Simulation summary

wz-AlN:Sr,Sn with 12.5% Sr and 12.5% Sn as percentages of all cation sites, zero pressure, one Al$_{36}$Sr$_6$Sn$_6$N$_{48}$ SQS | r2SCAN (remark: the same calculation in r2SCAN+rVV10 missed its lab check) | electromechanical coupling kt²: 3.9 %
low-density amorphous InGaZnO$_4$ (5.53 g/cm³), O atom (bonded to 2 Ga and 1 Zn; 2.59 Å from the defect) at an O vacancy holding one H (charge +1; as H on metal; the missing O was bonded to 1 Ga and 2 Zn; nearest metals Ga at 1.7 Å, Zn at 1.8 Å, Zn at 2.4 Å, Zn at 3.3 Å and Zn at 3.4 Å) | HSE06 on r2SCAN geometries (remark: such values missed their lab check; a learned potential made the glass) | quadrupole coupling C_Q of ¹⁷O: 5.02 MHz